Calculated properties

bare Co(0001), surface Co atom (bonded to 9 Co, and to W of the adsorbate; 0.1 Å below the adsorbate-free surface's top heavy atom) beside intact adsorbed WCl5, coverage 1.19 per nm²
functional: PBEsol ΔSCF on r2SCAN+rVV10 geometries
remark: its lab check passed, but had no case like this; its calibration, in a metal, may not carry over; about the mean of a spin-split line
BE(Co 2p3/2) relative to the Fermi edge with single-line experimental calibration: 778.35 eV